DFT results

tetragonal MgTe(201) surface (#136)
functional: r²SCAN
surface energy: 0.35 J/m2

rhombohedral Ga₂C₃N₆(112̄0) surface (#167)
functional: r²SCAN
surface energy: 0.49 J/m2

orthorhombic Pt₂NiMo₃(123) surface (#59), no spin
functional: r²SCAN
surface energy: 2.67 J/m2

tetragonal HfScN₂(001) surface (#123)
functional: r²SCAN
surface energy: 1.62 J/m2

hexagonal Nb₃SnHgKS₆(0001) surface (#173)
functional: r2SCAN+rVV10
remark: perhaps lowered by a distortion
surface energy: 0.28 J/m2

rhombohedral Ag₆TeO₈(101̄1) surface (#148)
functional: r²SCAN
surface energy: 0.48 J/m2

triclinic N₃H₁₂NaSn₄F₁₂(11̄0) surface (#1)
functional: r²SCAN
surface energy: 0.17 J/m2

orthorhombic Co₃SiN₄(230) surface (#31)
functional: r²SCAN
surface energy: 1.39 J/m2

hexagonal Cu₆La₂Ca(101̄1) surface (#191)
functional: r²SCAN
surface energy: 1.06 J/m2

WAlCN (P63mc), (10-11) surface
functional: r²SCAN
remark: may be polar
surface energy: 3.05 J/m2

orthorhombic Sn₃Ni₂Mn₂(102) surface (#62)
functional: r²SCAN
surface energy: 1.07 J/m2

hexagonal Ga₂Zr(101̄2) surface (#194)
functional: r²SCAN
surface energy: 1.54 J/m2

orthorhombic AlZrHfSc(111) surface (#47)
functional: r²SCAN
surface energy: 1.66 J/m2

MnMoO4 (Cmcm), (011) surface
functional: r2SCAN+U
surface energy: 0.40 J/m2

La12RuIr6 (R-3), (0001) surface
functional: r²SCAN
surface energy: 0.70 J/m2

LuInF6 (R-3), (01-15) surface
functional: r²SCAN
surface energy: 0.78 J/m2

orthorhombic BaSiSe₂S(011) surface (#62)
functional: r²SCAN
surface energy: 0.29 J/m2

rhombohedral V₄Mn₃Ni₃O₁₆(101̄1) surface (#155)
functional: r2SCAN+U
remark: may be polar
surface energy: 1.09 J/m2

triclinic Ru₂Hf₂La₃CaO₁₂(110) surface (#1)
functional: r²SCAN
surface energy: 1.41 J/m2

monoclinic Li₂H₃IO₆(010) surface (#11)
functional: r2SCAN+rVV10
surface energy: 0.49 J/m2

cubic Ni₂W₃N(210) surface (#213), no spin
functional: r²SCAN
surface energy: 2.99 J/m2

rhombohedral Bi₁₃O₂₀(0001) surface (#146)
functional: r²SCAN
surface energy: 0.46 J/m2

monoclinic V₃AlO₉(101̄) surface (#15)
functional: r²SCAN
surface energy: 0.58 J/m2